First-principles data

DFT-r2SCAN gives interstitial F at the (211) twin boundary in C11b MoSi2 (most stable site, one solute atom per 0.85 nm²) a shortest F-Si distance from the solute of 1.69 Å, a shortest F-Mo distance from the solute of 2.15 Å, a Bader charge of the fluorine solute of -0.94 e and a fluorine solute atomic volume from Voronoi analysis of 12.0 Å^3. DFT-r2SCAN predicts that interstitial F at the coincidence interface of C54 TiSi2(001) with Si-terminated 3C-SiC(111) (most stable site, one solute atom per 0.59 nm², matched at 3:7 surface cells, rotated by 10.7°, SiC strained by 1.6% and 1%, with a the shortest axis and c the longest) (remark: an idealized interface, with no sites tried inside the SiC) has a shortest F-Si distance from the solute of 1.65 Å, a shortest F-Ti distance from the solute of 2.12 Å, a Bader charge of the fluorine solute of -0.94 e and a fluorine solute atomic volume from Voronoi analysis of 13.6 Å^3. DFT-r2SCAN predicts that fluorine at the coincidence-lattice interface of copper (111) with the (0001) face of β-phase Si₃N₄ (lowest-energy site, one solute atom per 0.50 nm², 9:1 surface unit cell match, twist angle 0°, Si₃N₄ strain -0.3% and -0.3%) (remark: an idealized interface, with no sites tried inside the Si3N4) has a shortest F-Si distance from the solute of 1.62 Å, a shortest F-Cu distance from the solute of 2.15 Å, a Bader charge of the fluorine solute of -0.90 e and a fluorine solute atomic volume from Voronoi analysis of 14.4 Å^3.